Computed values

SrPdPtSn in R3m, #160 by DFT (r2SCAN) => electrons per atom (filled shells, Pd 4d) 9.5, band centre from the Fermi level (filled shells, Pd 4d) -2.98 eV, electrons per atom (filled shells, Pt 5d) 9.2, band centre from the Fermi level (filled shells, Pt 5d) -3.14 eV, electrons per atom (filled shells, Sn 5s) 1.5, band centre from the Fermi level (filled shells, Sn 5s) -8.01 eV
C14H18CuMo4N10O13 in P-1 by r2SCAN+rVV10 => electrons per atom (filled shells, O 2p) 4.7, band centre from the valence band top (filled shells, O 2p) -2.93 eV, electrons per atom (filled shells, N 2p) 3.4, band centre from the valence band top (filled shells, N 2p) -5.09 eV, electrons per atom (filled shells, H 1s) 0.6, band centre from the valence band top (filled shells, H 1s) -5.50 eV
CsLaIn2Br6 in R3, #146 by r2SCAN+rVV10 => electrons per atom (filled shells, Cs 5p) 6.0, band centre from the valence band top (filled shells, Cs 5p) -7.66 eV, electrons per atom (filled shells, La 5d) 1.6, electrons per atom (filled shells, La 4f) 0.2, band centre from the valence band top (filled shells, La 4f) -1.78 eV, electrons per atom (filled shells, In 5s) 1.9
CoMnCr2Se6 in R3, #146 by DFT (r2SCAN) => electrons per atom (filled shells, Co 3d) 7.7, band centre from the Fermi level (filled shells, Co 3d) -1.65 eV, electrons per atom (filled shells, Mn 3d) 5.3, band centre from the Fermi level (filled shells, Mn 3d) -3.44 eV, electrons per atom (filled shells, Cr 3d) 4.8, band centre from the Fermi level (filled shells, Cr 3d) -2.42 eV
Ba2YZrO6 in Fm-3m, #225 by DFT (r2SCAN) => electrons per atom (filled shells, Ba 5p) 5.9, band centre from the Fermi level (filled shells, Ba 5p) -10.87 eV, electrons per atom (filled shells, Y 4d) 1.3, band centre from the Fermi level (filled shells, Y 4d) -2.05 eV, electrons per atom (filled shells, Zr 4d) 1.8, band centre from the Fermi level (filled shells, Zr 4d) -2.44 eV
CaGd2Cu2Al7 in R-3m by DFT (r2SCAN) => electrons per atom (filled shells, Al 3p) 2.4, band centre from the Fermi level (filled shells, Al 3p) -3.09 eV
CdFeSn(PO4)3 in R3c, #161 by r2SCAN+U => electrons per atom (filled shells, Sn 5p) 0.9, band centre from the valence band top (filled shells, Sn 5p) -5.99 eV, electrons per atom (filled shells, P 3p) 1.0, band centre from the valence band top (filled shells, P 3p) -5.14 eV, electrons per atom (filled shells, O 2p) 5.1, band centre from the valence band top (filled shells, O 2p) -2.93 eV
Zr4N5 in C2/m, #12 by DFT (r2SCAN) => electrons per atom (filled shells, Zr 4d) 2.1, band centre from the Fermi level (filled shells, Zr 4d) -4.75 eV, electrons per atom (filled shells, N 2p) 4.2, band centre from the Fermi level (filled shells, N 2p) -4.44 eV
MgGa4Al in P6/mmm by DFT (r2SCAN) => electrons per atom (filled shells, Ga 4s) 1.2, band centre from the Fermi level (filled shells, Ga 4s) -5.90 eV, electrons per atom (filled shells, Ga 4p) 2.2, band centre from the Fermi level (filled shells, Ga 4p) -4.10 eV, electrons per atom (filled shells, Al 3p) 1.8, band centre from the Fermi level (filled shells, Al 3p) -4.82 eV
PdIn3Sn in C2/m, #12 by DFT (r2SCAN) => electrons per atom (filled shells, Sn 5s) 1.5, band centre from the Fermi level (filled shells, Sn 5s) -6.71 eV, electrons per atom (filled shells, Sn 5p) 2.4, band centre from the Fermi level (filled shells, Sn 5p) -2.93 eV
Ag2NiNpO6 in R-3, #148 by r2SCAN+U => electrons per atom (filled shells, Np 5f) 3.5, band centre from the Fermi level (filled shells, Np 5f) -2.41 eV, electrons per atom (filled shells, O 2p) 4.7, band centre from the Fermi level (filled shells, O 2p) -3.03 eV
BaSrZn3 in Cmcm, #63 by r2SCAN+rVV10 => electrons per atom (filled shells, Ba 5p) 6.0, band centre from the Fermi level (filled shells, Ba 5p) -14.19 eV, electrons per atom (filled shells, Zn 3d) 10, band centre from the Fermi level (filled shells, Zn 3d) -7.33 eV
AgBiO(AsO4) in C2/c, #15 by DFT (r2SCAN) => electrons per atom (filled shells, Ag 4d) 9.9, band centre from the Fermi level (filled shells, Ag 4d) -1.59 eV, electrons per atom (filled shells, Bi 6s) 1.5, band centre from the Fermi level (filled shells, Bi 6s) -8.74 eV, electrons per atom (filled shells, Bi 6p) 1.2, band centre from the Fermi level (filled shells, Bi 6p) -5.23 eV
Ca2PdZn in P4/mmm, #123 by DFT (r2SCAN) => electrons per atom (filled shells, Pd 4d) 9.7, band centre from the Fermi level (filled shells, Pd 4d) -2.71 eV, electrons per atom (filled shells, Zn 3d) 10, band centre from the Fermi level (filled shells, Zn 3d) -7.41 eV
FrFeF6 in R-3m by r2SCAN+U => electrons per atom (filled shells, Fe 3d) 5.4, band centre from the valence band top (filled shells, Fe 3d) -5.05 eV, electrons per atom (filled shells, F 2p) 5.5, band centre from the valence band top (filled shells, F 2p) -1.53 eV
AgC2S2O6F6 in P-1, #2 by r2SCAN+rVV10 => electrons per atom (filled shells, O 2p) 4.8, band centre from the valence band top (filled shells, O 2p) -3.40 eV, electrons per atom (filled shells, F 2p) 5.1, band centre from the valence band top (filled shells, F 2p) -5.45 eV